{"compound": "Ca4P", "space_group": "Pm-3m", "method": "r2SCAN+rVV10", "nearest neighbours (Ca–P) [Å]": 2.83, "nearest neighbours (Ca–Ca) [Å]": 4.00}
{"compound": "LiCrUSe4", "space_group": "Imma", "method": "r2SCAN meta-GGA", "nearest neighbours (Li–Se) [Å]": 2.53, "nearest neighbours (Cr–Se) [Å]": 2.59, "nearest neighbours (U–Se) [Å]": 2.81}
{"compound": "Fe7Ge6Hf4", "space_group": "Im-3m, cubic", "method": "r2SCAN meta-GGA", "nearest neighbours (Fe–Ge) [Å]": 2.48, "nearest neighbours (Hf–Fe) [Å]": 2.80}
{"compound": "CuLaNiSn2", "space_group": "P4/nmm, tetragonal", "method": "r2SCAN meta-GGA", "nearest neighbours (Ni–Sn) [Å]": 2.53, "nearest neighbours (Cu–Sn) [Å]": 2.64, "nearest neighbours (La–Sn) [Å]": 3.36}
{"compound": "Eu2O8P2Sr", "space_group": "R-3m, rhombohedral", "method": "r2SCAN meta-GGA", "nearest neighbours (P–O) [Å]": 1.53, "nearest neighbours (Eu–O) [Å]": 2.45, "nearest neighbours (Sr–O) [Å]": 2.57}
{"compound": "Bi2ClF5", "space_group": "Immm, orthorhombic", "method": "r2SCAN meta-GGA", "nearest neighbours (Bi–F) [Å]": 2.19, "nearest neighbours (Bi–Cl) [Å]": 3.06}
{"compound": "BiCaLaO", "space_group": "P4/nmm, tetragonal", "method": "r2SCAN+rVV10", "nearest neighbours (Ca–O) [Å]": 2.31, "nearest neighbours (La–O) [Å]": 2.49, "nearest neighbours (Ca–Bi) [Å]": 3.25}
{"compound": "yaroshevskite (Cl2Cu9O18V4)", "method": "r2SCAN meta-GGA", "nearest neighbours (V–O) [Å]": 1.66, "nearest neighbours (Cu–O) [Å]": 1.88, "nearest neighbours (Cu–Cl) [Å]": 2.58}
{"compound": "O20V5W3", "space_group": "P-1, triclinic", "method": "r2SCAN+U", "nearest neighbours (V–O) [Å]": 1.59, "nearest neighbours (W–O) [Å]": 1.73}
{"compound": "C10H17N7O2", "space_group": "P-1, triclinic", "method": "r2SCAN+rVV10", "nearest neighbours (C–H) [Å]": 1.09, "nearest neighbours (O–N) [Å]": 1.24, "nearest neighbours (C–N) [Å]": 1.30}
{"compound": "Fr2NpO3", "space_group": "Cmc2_1, orthorhombic", "method": "r2SCAN+U", "nearest neighbours (Np–O) [Å]": 2.04, "nearest neighbours (Fr–O) [Å]": 3.07}
{"compound": "CaCrF6Tl", "space_group": "Imma, orthorhombic", "method": "r2SCAN+U", "nearest neighbours (Cr–F) [Å]": 1.89, "nearest neighbours (Ca–F) [Å]": 2.20, "nearest neighbours (Tl–F) [Å]": 2.89}